Q: What does r²SCAN+rVV10 give for tetrakis(dimethylamido)hafnium adsorbed on a full inhibitor layer of phenol (bound by phenol → C6H5O* + ½ H2; 2.7 per nm²), less one molecule per cell, on W(110) (clean surface) (1.48 nm² cell) (remark: its electronic state is in doubt)?
A: The minimum H(molecule)–W(surface) distance is 2.89 Å, the vertical distance of the precursor's Hf above the undisturbed layer's highest heavy atom is 3.3 Å and the total Bader charge of the adsorbed molecule is -0.02 e.

Task: estimate the r²SCAN+rVV10 result for H2 adsorbed on amorphous WO3 with 4.1 OH per nm² (a model of tungsten's native oxide), carrying the product of O-H* + Mo(NMe2)4 → O-Mo(NMe2)3* + HNMe2 (1.46 nm² cell) (remark: one patch of a glass that a learned potential made; the precursor's own reaction is doubtful).
Answer: minimum H(molecule)–W(surface) distance 3.48 Å and total Bader charge of the adsorbed molecule 0.00 e